We ran r2SCAN meta-GGA on an O atom (bonded to 2 In and 2 Zn; 2.57 Å from the defect) at an O vacancy (charge 0; the missing O was bonded to 1 In and 3 Zn; nearest metals In at 1.6 Å, Zn at 1.8 Å, Zn at 2.3 Å, Zn at 2.4 Å and Ga at 3.6 Å) in amorphous In-Ga-Zn oxide (In:Ga:Zn = 1:1:2) (remark: such values missed their lab check; a learned potential made the glass) and found that its ¹⁷O quadrupole coupling constant (C_Q) is 2.80 MHz and its asymmetry parameter of the nuclear quadrupole interaction is 0.32. We ran r2SCAN meta-GGA on an O atom (bonded to 2 Ga and 1 Zn at 1.84 to 2.22 Å) in low-density non-crystalline InGaZnO4 (mass density 5.53 g/cm³) (pristine, quenched model 1) (remark: such values missed their lab check; a learned potential made the glass) and found that its ¹⁷O quadrupole coupling constant (C_Q) is 4.97 MHz and its asymmetry parameter of the nuclear quadrupole interaction is 0.48. When an O atom (bonded to 2 In and 2 Zn; 3.14 Å from the defect) at an O vacancy (charge +2; the missing O was bonded to 2 In and 2 Zn; nearest metals Zn at 2.0 Å, Zn at 2.4 Å, In at 2.4 Å, In at 2.7 Å and Zn at 3.0 Å) in amorphous mixed oxide of indium, gallium and zinc in the atomic proportions 5:1:6 is calculated with r2SCAN meta-GGA (remark: such values missed their lab check; a learned potential made the glass), the ¹⁷O quadrupole coupling constant (C_Q) is -3.62 MHz and the asymmetry parameter of the nuclear quadrupole interaction is 0.62. When an O atom (bonded to 2 In and 1 Ga; 1.68 Å from the defect) at interstitial H (charge +1; as a hydroxyl; nearest metals Zn at 2.4 Å, In at 2.6 Å, Zn at 2.6 Å, Ga at 2.7 Å and In at 2.8 Å) in amorphous mixed oxide of indium, gallium and zinc in the atomic proportions 2:1:1 is calculated with LAK on r2SCAN geometries (remark: such values missed their lab check; a learned potential made the glass; includes a lasting rearrangement of the glass), the ¹⁷O quadrupole coupling constant (C_Q) is 3.85 MHz.